Simulation summary

With PBE+D3(BJ), we obtain for litharge (lead(II) oxide) (-1% (001) biaxial strain) a perpendicular strain ε⊥ along the (001) normal of 1.262 %.

Calculations on NaCl-type indium arsenide with GFN1-xTB (tight binding) yield a C11 of 287.0 GPa, a C12 of -5.44 GPa and a C44 of -4.81 GPa.

With PBE, we obtain for ordered Ta₀.₅Nb₀.₅Al₅ [No. 149] an a-axis lattice constant of 5.011 angstrom, a unit cell dimension c of 9.033 angstrom, a ρ of 4.596 g/cm³, a nearest-neighbor distance averaged over all atoms of 2.806 angstrom, a shortest bond length from Al to its first coordination sphere of 2.803 angstrom and a first-shell Al bond distance (max.) of 2.926 angstrom.

Calculations on Au2PdSn3 [P-3m1] with MACE-MPA-0 (machine-learned potential) (remark: without LO-TO splitting) yield an ω_max(Γ) of 174 cm^-1.

Calculations on ordered Mg₀.₅Zn₀.₅O [No. 156] with PET-OMAD-S (machine-learned potential) yield a V/N of 12 A^3/atom.

With LDA, we obtain for ZnAl₂S₂Se₂ [No. 35] an electron effective mass of 0.33 mₑ.

Calculations on HfZrO4 [P-4m2] with WC yield a V/N of 11 A^3/atom.

Calculations on Rb₂CuBiCl₆ [No. 123] with PBE yield a calculated E_gap of 0.0 eV.

Measurements on unstrained TiO2 (rutile, P42/mnm) find a static permittivity of 85 (microwave substrate). With PBE, we obtain for columbite titanium dioxide (-1.5% (010) biaxial strain) an εs of 62.

Calculations on CdHgZn2S4 [Cm] (-3.6% biaxial strain in the (010) plane, other dimensions held) with PET-OMat-S+D3(BJ) (machine-learned potential) yield a ΔE vs. the undeformed cell of 29.44 meV per atom and a half-trace of the in-plane stress tensor (compression negative) of -6.242 GPa.

With r2SCAN, we obtain for LaAlSi [No. 109] a V/N of 23 A^3/atom.

With PBEsol, we obtain for Fe₃Co₂Ni [No. 164] a V/N of 11 A^3/atom.

Calculations on Sc₂Ge₂Te₅ [No. 164] with rev-vdW-DF2 yield a V/N of 29 A^3/atom.

Calculations on a 2D form of Ge₂P₂Te (-1.2% in-plane biaxial strain) with r²SCAN+D3(BJ) yield a vacuum work function of 5.0 eV.

Calculations on PtNi₃Al₄ [No. 146] (uniaxial strain ε = -1% along [0001]) with PBEsol yield a ΔE vs. the undeformed cell of 0.785 meV per atom and a longitudinal stress in uniaxial tension (+) or compression (−) of -1.955 GPa.

Calculations on Ba₂HfZrO₆ [No. 123] (same cell size and shape as Pb₂HfZrO₆) with PBEsol (remark: doubtful) yield a directionally averaged hole effective mass (harmonic mean) of 1.222 mₑ.